* NaLi2BO3 (P21/c): r2SCAN electron density of states mass 0.67 m_e, effective density of conduction states at 300 K 1.4e+19 per cm³, distance to the next conduction band 0.75 eV, hole mass 14 m_e, hole density of states mass 17 m_e, effective density of valence states at 300 K 1.8e+21 per cm³
* LuRaF₅ (C2/c, #15): r2SCAN electron density of states mass 0.46 m_e, effective density of conduction states at 300 K 7.7e+18 per cm³, distance to the next conduction band 1.11 eV, hole mass 30 m_e, hole density of states mass 23 m_e, effective density of valence states at 300 K 2.9e+21 per cm³
* TbNdTl₂S₄ (P2/m, #10): r2SCAN+rVV10 electron density of states mass 1.5 m_e, effective density of conduction states at 300 K 4.4e+19 per cm³, distance to the next conduction band 0.07 eV, hole mass 0.36 m_e, hole density of states mass 0.38 m_e, effective density of valence states at 300 K 5.9e+18 per cm³
* TiNa₅Cl₈ (Cmmm, #65): r2SCAN+U+rVV10 electron density of states mass 4.7 m_e, effective density of conduction states at 300 K 2.6e+20 per cm³, distance to the next conduction band of its spin 0.00 eV, distance to the conduction bottom of the other spin 0.66 eV, hole mass 11 m_e, hole density of states mass 6.5 m_e
* WCa₂Na₂O₆ (C2/m, #12): r2SCAN electron density of states mass 2.9 m_e, effective density of conduction states at 300 K 1.3e+20 per cm³, distance to the next conduction band 0.13 eV, hole mass 5.6 m_e, hole density of states mass 12 m_e, effective density of valence states at 300 K 1e+21 per cm³
* HfCr₂CaO₆ (R3, #146): r2SCAN+U electron density of states mass 9.0 m_e, effective density of conduction states at 300 K 6.8e+20 per cm³, distance to the next conduction band of its spin 0.00 eV, hole mass 16 m_e, hole density of states mass 20 m_e, effective density of valence states at 300 K 2.2e+21 per cm³
* C5H5N3O (P21/c): r2SCAN+rVV10 electron density of states mass 1.5 m_e, effective density of conduction states at 300 K 4.4e+19 per cm³, distance to the next conduction band 0.17 eV, hole mass 11 m_e, hole density of states mass 13 m_e, effective density of valence states at 300 K 1.2e+21 per cm³
* PtK₃HS₂O₆Cl₂ (Cmc2₁, #36): r2SCAN electron density of states mass 1.4 m_e, effective density of conduction states at 300 K 4.1e+19 per cm³, distance to the next conduction band 0.26 eV, hole mass 21 m_e, hole density of states mass 11 m_e, effective density of valence states at 300 K 9.6e+20 per cm³
* HgPbF₄ (I4/mcm, #140): r2SCAN electron density of states mass 0.58 m_e, effective density of conduction states at 300 K 1.1e+19 per cm³, distance to the next conduction band 2.09 eV, hole mass 3.6 m_e, hole density of states mass 7.2 m_e, effective density of valence states at 300 K 4.9e+20 per cm³
* InP4N7 (Pmn21): r2SCAN electron density of states mass 1.1 m_e, effective density of conduction states at 300 K 2.9e+19 per cm³, distance to the next conduction band 0.20 eV, hole mass 1.8 m_e, hole density of states mass 4.4 m_e, effective density of valence states at 300 K 2.3e+20 per cm³
* LaSr₂TlS₄ (P2/m, #10): r2SCAN+rVV10 electron density of states mass 0.91 m_e, effective density of conduction states at 300 K 2.2e+19 per cm³, distance to the next conduction band 1.30 eV, hole mass 0.52 m_e, hole density of states mass 0.56 m_e, effective density of valence states at 300 K 1.1e+19 per cm³
* NpZn₂RbCl₈ (R-3, #148): r2SCAN+rVV10 electron density of states mass 21 m_e, effective density of conduction states at 300 K 2.4e+21 per cm³, distance to the next conduction band of its spin 0.13 eV, distance to the conduction bottom of the other spin 0.80 eV, hole density of states mass 22 m_e, effective density of valence states at 300 K 2.6e+21 per cm³
* Fe₂TlLiBr₈ (C2/m, #12): r2SCAN+U+rVV10 electron density of states mass 15 m_e, effective density of conduction states at 300 K 1.5e+21 per cm³, distance to the next conduction band of its spin 0.00 eV, hole mass 4.4 m_e, hole density of states mass 4.5 m_e, effective density of valence states at 300 K 2.4e+20 per cm³
* PmNdBr₃ (C2/m, #12): r2SCAN+rVV10 electron density of states mass 3.1 m_e, effective density of conduction states at 300 K 1.4e+20 per cm³, distance to the next conduction band 0.10 eV, hole mass 3.0 m_e, hole density of states mass 4.1 m_e, effective density of valence states at 300 K 2.1e+20 per cm³
* TaTiO₄ (P2₁/c, #14): r2SCAN+U electron density of states mass 1.4 m_e, effective density of conduction states at 300 K 4.2e+19 per cm³, distance to the next conduction band of its spin 0.01 eV, hole mass 7.3 m_e, hole density of states mass 20 m_e, effective density of valence states at 300 K 2.2e+21 per cm³
* RbAcGeO4 (P21/m): r2SCAN electron density of states mass 0.43 m_e, effective density of conduction states at 300 K 7e+18 per cm³, distance to the next conduction band 1.85 eV, hole mass 2.5 m_e, hole density of states mass 4.9 m_e, effective density of valence states at 300 K 2.8e+20 per cm³
* Mo₂AgYO₈ (C2/m, #12): r2SCAN electron density of states mass 2.8 m_e, effective density of conduction states at 300 K 1.1e+20 per cm³, distance to the next conduction band 0.12 eV, hole mass 2.6 m_e, hole density of states mass 5.8 m_e, effective density of valence states at 300 K 3.5e+20 per cm³
* InAsO3 (Pnma): r2SCAN electron density of states mass 1.4 m_e, effective density of conduction states at 300 K 3.9e+19 per cm³, distance to the next conduction band 0.80 eV, hole mass 2.7 m_e, hole density of states mass 4.1 m_e, effective density of valence states at 300 K 2.1e+20 per cm³
* Re₆Ba₂S₁₁ (R-3c, #167): r2SCAN electron density of states mass 9.6 m_e, effective density of conduction states at 300 K 7.5e+20 per cm³, distance to the next conduction band 0.00 eV, hole mass 1.5 m_e, hole density of states mass 2.4 m_e, effective density of valence states at 300 K 9.3e+19 per cm³
* CoRaF₆ (P-1, #2): r2SCAN+U electron density of states mass 16 m_e, effective density of conduction states at 300 K 1.6e+21 per cm³, distance to the next conduction band of its spin 0.38 eV, hole mass 11 m_e, hole density of states mass 16 m_e, effective density of valence states at 300 K 1.6e+21 per cm³
* TaBiRa₂O₆ (R-3, #148): r2SCAN electron density of states mass 1.9 m_e, effective density of conduction states at 300 K 6.7e+19 per cm³, distance to the next conduction band 0.16 eV, hole mass 0.40 m_e, hole density of states mass 0.91 m_e, effective density of valence states at 300 K 2.2e+19 per cm³
* PuCdNa₂Se₄ (P2/m, #10): r2SCAN+rVV10 electron density of states mass 8.5 m_e, effective density of conduction states at 300 K 6.2e+20 per cm³, distance to the next conduction band of its spin 0.00 eV, hole mass 1.1 m_e, hole density of states mass 1.5 m_e, effective density of valence states at 300 K 4.5e+19 per cm³
* VLa₇O₇Se₅ (Cmcm, #63): r2SCAN electron density of states mass 6.8 m_e, effective density of conduction states at 300 K 4.5e+20 per cm³, distance to the next conduction band of its spin 0.00 eV, distance to the conduction bottom of the other spin 0.81 eV, hole mass 13 m_e, hole density of states mass 5.7 m_e
* C8H14N4NiO8 (C2/c): r2SCAN+rVV10 electron density of states mass 3.1 m_e, effective density of conduction states at 300 K 1.4e+20 per cm³, distance to the next conduction band of its spin 0.00 eV, distance to the conduction bottom of the other spin 0.10 eV, hole mass 12 m_e, hole density of states mass 6.1 m_e